DFT results

3R-MoTe2, under 1 GPa pressure; DFT-LDA (remark: doubtful: it includes the strain energy of another functional's geometry); relative enthalpy ΔH (vs. trigonal-prismatic 2H) 5.93 meV per atom